Task: estimate the r²SCAN+rVV10 result for monoclinic C$_{17}$H$_{12}$O$_3$S (#4).
Answer: electron effective mass m$_e$* along the b direction 1.4 m0 and effective mass of electrons normal to the (100) plane 25 m0

Q: What does r2SCAN give for orthorhombic SnRh$_3$Mn$_2$ (#65)?
A: The shortest Mn–Rh distance is 2.65 Å and the shortest Rh–Sn distance is 2.65 Å.